With harmonic transition-state theory on RPBE//rev-vdW-DF2, we obtain for Zn(C2H5)Cl(a) → Zn(C2H5)(a) + Cl(a) on the Mo(110) facet (remark: no saddle, as the path falls straight to the products; a reactant or product has no intact minimum) a base-10 logarithm of the per-site reverse rate constant in s⁻¹ at 300 °C and unit coverages of 3.2.